Simulation summary

| compound | space group | experimental value | theory | result |
|---|---|---|---|---|
| chalcopyrite CuGaS2 | I-42d | band gap 2.38 eV (chalcopyrite, 298 K) | PBE0 | E$_g$ (PBE0) 2.82 eV |
| As$_2$BeLi$_2$Zn | P$\bar{4}$m2, #115 | - | r2SCAN | density 4.12 g/cm^3; energy above the convex hull of competing phases 77 meV/atom; cohesion energy 2.89 eV per atom |